Crystal & Symmetry & System & Functional & Remark & Result \\
\hline
Hf$_{4}$O & R$\bar{3}$ & neutral V$_{\mathrm{Hf}}$ defect (13-fold site), O-rich limit, 30-atom supercell & r²SCAN & doubtful & E$_{f}$ 1.6 eV \\
TiPt9Pd2 & P4/mmm & In substituting for Pd, 1 in 4 & r²SCAN & - & substitution energy -1.4 eV \\
Zr4GaSb & P4/mcc & neutral H interstitial, 24-atom cell, from the pure elements & r2SCAN+SOC & doubtful: it includes the strain energy of another functional's geometry & E$_{f}$ -0.8 eV \\
BaAl$_{2}$Ge$_{2}$ & I4/mmm & - & vdW-DF2 & - & density of states within about 0.2 eV of the Fermi energy 0.203 states/eV per atom \\